Simulation summary

| formula | symmetry | case | theory | remark | result |
|---|---|---|---|---|---|
| BiSb | #123 | initially P4/mmm | r²SCAN+SOC | - | calculated band gap Eg 0.00 eV |
| GaS | - | two-dimensional crystal | DFT (PBE) | - | calculated band gap Eg 2.27 eV |
| BiSbSeTe2 | - | two-dimensional crystal | r2SCAN meta-GGA | doubtful | ionisation energy 5.48 eV |
| Mg2ZnO3 | #139 | - | HSE06 hybrid DFT | - | calculated band gap Eg 4.26 eV |
| Co6Pd | #164 | - | DFT (PBE) | - | calculated band gap Eg 0.00 eV |
| Sn5SiGe6 | #156 | (11-20)-plane biaxial strain: -2% | DFT (PBEsol) | - | lattice strain Δd/d0 of the (11-20) planes 1.421 % |
| In4PAs3 | #35 | - | r²SCAN+D3(BJ)-ATM | - | effective mass of electrons 0.03 m0 |
| Be3CuO4 | #38 | - | PBE+U | - | maximum local spin moment 0.727 μ_B |